DFT results

Q: What does r2SCAN+rVV10 give for CuPtTe₄ in P2/m?
A: The ρλ along the worst axis is 16.3 ×10⁻¹⁶ Ω m².

Task: estimate the r2SCAN meta-GGA result for MgNiRh₄In₂ in P4/mmm.
Answer: ρλ along the worst axis 26.2 ×10⁻¹⁶ Ω m² and spin polarization P of the electric current 50 %

Task: estimate the r2SCAN+rVV10 result for Fe3GeTe2 in P63/mmc.
Answer: ρλ along the worst axis 53.6 ×10⁻¹⁶ Ω m² and spin polarization P of the electric current 66 %

Q: What does r2SCAN meta-GGA give for ScRh₃ in I4/mmm?
A: The ρλ along the worst axis is 21.3 ×10⁻¹⁶ Ω m².

Q: What does r2SCAN meta-GGA give for DyPtAs in P6₃/mmc?
A: The ρλ along the worst axis is 45.7 ×10⁻¹⁶ Ω m².

Task: estimate the r2SCAN meta-GGA result for Ca₃Pd₅Al₂ in P4/mbm.
Answer: ρλ along the worst axis 17.1 ×10⁻¹⁶ Ω m²

Task: estimate the r2SCAN meta-GGA result for CaMgAg₂Al₂ in P3̄m1.
Answer: ρλ along the worst axis 23.2 ×10⁻¹⁶ Ω m²

Q: What does r2SCAN meta-GGA give for Sr₂Zn₂Ga in C2/c?
A: The ρλ along the worst axis is 40.8 ×10⁻¹⁶ Ω m².

Task: estimate the r2SCAN meta-GGA result for Zr3TiRh2 in P4/mmm.
Answer: ρλ along the worst axis 30.8 ×10⁻¹⁶ Ω m²

Q: What does r2SCAN meta-GGA give for La₂ScSi₂ in Immm?
A: The ρλ along the worst axis is 67.0 ×10⁻¹⁶ Ω m².

Task: estimate the r2SCAN meta-GGA result for RuO₂ (ruthenia) in P2₁/c.
Answer: ρλ along the worst axis 103 ×10⁻¹⁶ Ω m²

Q: What does r2SCAN meta-GGA give for La₂Fe₂Sn₂C in C2/m?
A: The ρλ along the worst axis is 238 ×10⁻¹⁶ Ω m².

Task: estimate the r2SCAN meta-GGA result for Zr₅Zn₂Bi in I4/mcm.
Answer: ρλ along the worst axis 32.3 ×10⁻¹⁶ Ω m² and spin polarization P of the electric current 23 %

Task: estimate the r2SCAN meta-GGA result for Y₃Mg₃ZnAl₂ in P6̄2m.
Answer: ρλ along the worst axis 58.2 ×10⁻¹⁶ Ω m²

Task: estimate the r2SCAN meta-GGA result for Hf₃Zr₂Ge₄ in P2₁/c.
Answer: ρλ along the worst axis 30.5 ×10⁻¹⁶ Ω m²

Q: What does r2SCAN meta-GGA give for Ti₅Mn₇ in P3̄m1?
A: The ρλ along the worst axis is 24.6 ×10⁻¹⁶ Ω m² and the spin polarization P of the electric current is 43 %.

Task: estimate the r2SCAN meta-GGA result for Ag₅SbS₆ in C2/m.
Answer: ρλ along the worst axis 38.0 ×10⁻¹⁶ Ω m²

Q: What does r2SCAN meta-GGA give for BaCoRuP₂ in I4̄m2?
A: The ρλ along the worst axis is 58.8 ×10⁻¹⁶ Ω m².

Q: What does r2SCAN meta-GGA give for HoRh₃B₂ in P6/mmm?
A: The ρλ along the worst axis is 28.7 ×10⁻¹⁶ Ω m².

Q: What does r2SCAN meta-GGA give for Ag₂Zn₂Ga₃ in C2/m?
A: The ρλ along the worst axis is 17.1 ×10⁻¹⁶ Ω m².

Task: estimate the r2SCAN meta-GGA result for SrLa₂Pt₂ in P4/mbm.
Answer: ρλ along the worst axis 22.5 ×10⁻¹⁶ Ω m²

Task: estimate the r2SCAN meta-GGA result for Ca₂CoRh₂ in Immm.
Answer: ρλ along the worst axis 109 ×10⁻¹⁶ Ω m²

Task: estimate the r2SCAN meta-GGA result for ScMn₂Ni₉ in P4/mmm.
Answer: ρλ along the worst axis 18.8 ×10⁻¹⁶ Ω m² and spin polarization P of the electric current 21 %

Q: What does r2SCAN meta-GGA give for ScIr₅Ga₄ in P4/mmm?
A: The ρλ along the worst axis is 19.5 ×10⁻¹⁶ Ω m².